r2SCAN+U run on MnGaO2(BO3) in P21/c finished: largest site-resolved magnetic moment = 2.52 Bohr magnetons, Js = 0.00 T, magnetic energy difference ΔE = E_other − EFM (lowest-energy other order) = -2.5 meV per magnetic atom
r2SCAN+rVV10 run on SmBiMoO5 in P4/m (remark: 4f moments left out; the magnetic order is undecided) finished: largest site-resolved magnetic moment = 0.33 Bohr magnetons, Js = 0.00 T